First-principles data

With r²SCAN+rVV10, we obtain for Pm-3m Ca3PN(100) on P41212 TeO2(101) a work of interfacial separation of 1.97 J/m^2, a shortest interatomic distance across the interface of 1.89 Å and an interface dipole barrier of -0.95 eV.